DFT results

Na6MgSeS3 (P63mc), species: Na
functional: r2SCAN
energy to give off solid Na: 1.8 eV per Na atom
mass of sodium liberated in step 1 relative to initial sample mass: 6.8 %